Simulation summary

compound	case	theory	zero-point correction to the activation barrier [eV]
Si(001)-(2×1) with no spectator adsorbates around the reaction site	reaction SnH2* → SnH* + H* (decomposition of an adsorbed fragment; the group's H moves to a surface Si atom that is two bonds from its site) bridging the two atoms of one dimer (Si and Si), surface cell area 2.36 nm²	r2SCAN+rVV10	-0.08